DFT results

IrSi in Pnma, freestanding [100]-oriented nanowire, 0.44 nm in diameter,, 6 atoms per unit cell, composition Ir₃Si₃ | RPBE on rescaled r²SCAN geometries (remark: not checked against measurements; partly reconstructed from the ideal cut) | per-atom excess energy E_exc vs. bulk (0 K): 1.546 eV/atom | excess energy normalized by the nominal surface area at 0 K: 1.89 J/m2
MoP in P-6m2, freestanding [10-10]-oriented nanowire, 0.63 nm in diameter,, 12 atoms per unit cell, composition Mo₆P₆ | PBEsol on rescaled r²SCAN geometries (remark: not checked against measurements; partly reconstructed from the ideal cut) | per-atom excess energy E_exc vs. bulk (0 K): 1.386 eV/atom | excess energy normalized by the nominal surface area at 0 K: 2.45 J/m2
RhSi in P2₁3, freestanding [111]-oriented nanowire, 0.45 nm in diameter,, 10 atoms per unit cell, composition Rh₅Si₅ | RPBE on rescaled r²SCAN geometries (remark: not checked against measurements; partly reconstructed from the ideal cut) | per-atom excess energy E_exc vs. bulk (0 K): 1.145 eV/atom | excess energy normalized by the nominal surface area at 0 K: 1.57 J/m2
NTa in P-6m2, freestanding 0.43-nm-thick (0001)-oriented thin film, 3 atomic layers, symmetric Ta termination | PBEsol on rescaled r²SCAN geometries (remark: not checked against measurements) | E − E_bulk per atom (0 K, μ of excess atoms set to that of metallic Ta): 1.037 eV/atom | surface energy per nominal area at 0 K (excess atoms referenced to Ta metal): 3.37 J/m2
Os in P6₃/mmc, freestanding 0.86-nm-thick (0001)-oriented thin film, 4 ML thick | RPBE on rescaled r²SCAN geometries (remark: not checked against measurements) | per-atom excess energy E_exc vs. bulk (0 K): 0.576 eV/atom | excess energy normalized by the nominal surface area at 0 K: 2.79 J/m2
NZr in Fm-3m, freestanding 0.4-nm-thick (111)-oriented thin film, 3 atomic layers, symmetric Zr termination | PBEsol on rescaled r²SCAN geometries (remark: not checked against measurements) | E − E_bulk per atom (0 K, μ of excess atoms set to that of metallic Zr): 0.700 eV/atom | surface energy per nominal area at 0 K (excess atoms referenced to Zr metal): 1.88 J/m2
WC in P-6m2, free-standing 1.75 nm thick (11-20) film, 12 atomic layers | PBEsol on rescaled r²SCAN geometries (remark: not checked against measurements) | per-atom excess energy E_exc vs. bulk (0 K): 0.308 eV/atom | excess energy normalized by the nominal surface area at 0 K: 4.17 J/m2
SiTi in Pnma, freestanding [100]-oriented nanowire, 0.76 nm in diameter,, 20 atoms per unit cell, composition Ti₁₀Si₁₀ | RPBE on rescaled r²SCAN geometries (remark: not checked against measurements) | per-atom excess energy E_exc vs. bulk (0 K): 0.964 eV/atom | excess energy normalized by the nominal surface area at 0 K: 1.95 J/m2